Calculated properties

* amorphous Ga95Ge5 oxide: r²SCAN (remark: a learned potential made the glass) DC dielectric constant 11.2
* a-As5Se95: r²SCAN with HSE06's shift (remark: a learned potential made the glass) n at 1550 nm 2.700
* amorphous Al50La26Si14Ta10 oxide: a learned potential density (d) 4.511 g/cm3, atomic number density 73.75 atoms/nm³, ⟨CN_cation⟩ 5.193
* amorphous Si93Zr7 oxynitride with 82% N: r²SCAN (remark: a learned potential made the glass) DC dielectric constant 8.67
* amorphous Ag13Te60S27: r²SCAN+rVV10 (remark: a learned potential made the glass) mass per unit volume 5.542 g/cm3, Young's modulus (Y) 24.8 GPa, average CN 2.99, avg. bond length 2.724 Å, per-atom formation energy 0.0961 eV atom⁻¹
* a-Ta0.73Si0.27O2.365: r²SCAN (remark: a learned potential made the glass) DC dielectric constant 12.0
* amorphous La45Te55 oxide: r²SCAN with HSE06's shift (remark: a learned potential made the glass) calculated Eg (Tauc) 4.00 eV, n at 633 nm 2.047
* a-SiBOxNy (Si:B = 95:5, O:N = 38:62): r²SCAN with HSE06's shift (remark: a learned potential made the glass) calculated Eg (Tauc) 5.13 eV, n at 633 nm 1.831
* a-Ta0.52Ba0.19Ti0.17W0.12O2.19: r²SCAN with HSE06's shift (remark: a learned potential made the glass) calculated Eg (Tauc) 4.30 eV, n at 633 nm 2.029
* a-HfMgOxNy (Hf:Mg = 77:23, O:N = 95:5): r²SCAN with HSE06's shift (remark: a learned potential made the glass) calculated Eg (Tauc) 4.80 eV, n at 633 nm 2.055
* amorphous Zn31Sn30In29Ga10 oxide: r²SCAN with HSE06's shift (remark: a learned potential made the glass) n at 633 nm 2.089
* a-Ge30Se54Si16: r²SCAN with HSE06's shift (remark: a learned potential made the glass; this method failed a lab check: Tauc gap, between like materials) calculated Eg (Tauc) 1.30 eV
* a-In0.87Zn0.13O1.44: r²SCAN+rVV10 (remark: a learned potential made the glass) mass per unit volume 6.787 g/cm3, Young's modulus (Y) 111 GPa, ⟨CN_cation⟩ 5.45, avg. bond length 2.144 Å, per-atom formation energy -1.75 eV atom⁻¹
* a-Ge29S24Te47: r²SCAN with HSE06's shift (remark: a learned potential made the glass) n at 1550 nm 3.429
* amorphous Al70Mg24La6 oxide: r²SCAN (remark: a learned potential made the glass) DC dielectric constant 9.54
* a-Al0.59Sr0.22Si0.19O1.485: r²SCAN+rVV10 (remark: a learned potential made the glass) mass per unit volume 3.213 g/cm3, Young's modulus (Y) 88.1 GPa, ⟨CN_cation⟩ 4.72, avg. bond length 2.014 Å, per-atom formation energy -3.21 eV atom⁻¹